Calculated properties

formula & system & theory & remark & net Rh growth per cycle (300 °C) [atoms/nm²] & net Rh growth per cycle (400 °C) [atoms/nm²] \\
\hline
thermal ALD of Rh on Rh(211) from RhCp(CO)2, then HCOOH & doses: 10 Pa for 2 s then 100 Pa for 10 s, with 5 s purges & a mean-field microkinetic model on RPBE//rev-vdW-DF2 (worse than guessing on published processes) & this model missed its lab check; every site acts as a step edge in the model; the precursor already loosens a ligand as it lands; the model has no sink for the precursor's carbon, so any that stays limits growth; no growth of Rh, with solid C favoured; that may be false, as this functional puts deposition too far uphill & 0.0052 & 0.036 \\